Calculated properties

- (11-20)-oriented Mn15Nb15SiV surface in R3m, No. 160, spin-restricted: r²SCAN surface energy σ 2.8 J/m²
- Cu3Si2 in R-3m, (10-11) surface: r²SCAN surface energy σ 1.0 J/m²
- (203)-oriented indium titanate surface in Pnma, No. 62: r²SCAN surface energy σ 1.2 J/m²
- Ir5Ge3 in R-3m, (01-12) surface: r²SCAN surface energy σ 1.8 J/m²
- (201)-oriented NbO5Ta surface in Pnma, No. 62: r²SCAN (remark: may be polar) surface energy σ 1.3 J/m²
- (110)-oriented cadmium indium sulfide surface in Fd-3m, No. 227: r2SCAN+rVV10 (remark: may be polar) surface energy σ 0.7 J/m²
- (001)-oriented Hg2Ru2Ta3 surface in I4/mmm, No. 139: r²SCAN surface energy σ 0.9 J/m²
- (20-21)-oriented alpha-titanium silicon carbide surface: r²SCAN surface energy σ 2.2 J/m²
- AgAlTe2 in I-42d, (101) surface: r2SCAN+rVV10 surface energy σ 0.5 J/m²
- Ta3NbSi2 in Cmmm, (111) surface: PBEsol surface energy σ 2.8 J/m²
- (02-21)-oriented BiCa2O6Ta surface in R3, No. 146: r²SCAN (remark: perhaps lowered by a distortion) surface energy σ 1.1 J/m²
- (221)-oriented Na14Tl surface in P42/mnm, No. 136: r²SCAN surface energy σ 0.2 J/m²
- (10-10)-oriented NRuW2 surface in P-6m2, No. 187: r²SCAN surface energy σ 3.2 J/m²
- (100)-oriented NNi3Sn surface in Pm-3m, No. 221, spin-restricted: r²SCAN surface energy σ 0.8 J/m²
- (131)-oriented AcAl3 surface in Cmcm, No. 63: r²SCAN surface energy σ 0.9 J/m²
- (001)-oriented ordered inverse spinel magnesium orthotitanate surface: r²SCAN surface energy σ 1.2 J/m²
- (103)-oriented CaFNOSr2 surface in Imm2, No. 44: r²SCAN surface energy σ 0.6 J/m²
- (100)-oriented Mn2TiV2 surface in I4/mmm, No. 139: r²SCAN surface energy σ 2.2 J/m²
- Ba2ScSbO3 in P4/nmm, (100) surface: r2SCAN+rVV10 surface energy σ 0.6 J/m²
- Ca2Zr3O8 in P-1, (02-1) surface: r²SCAN surface energy σ 0.9 J/m²
- (110)-oriented ReV2 surface in P42/mnm, No. 136: r²SCAN surface energy σ 2.9 J/m²
- (40-41)-oriented CrN18O6Zr15 surface in R3, No. 146, spin-restricted: r²SCAN surface energy σ 1.3 J/m²
- (111)-oriented CsCl-type ReTi surface: PBEsol surface energy σ 3.2 J/m²
- (001)-oriented InO2Rb surface in Pbca, No. 61: r²SCAN surface energy σ 0.8 J/m²